DFT results

[DFT-PBEsol] Mo4 Y1 Zr1 (No. 216), niobium substitutional on zirconium, 1-in-4 replacement: density of states within about 0.4 eV of the Fermi energy = 0.806 states/eV per atom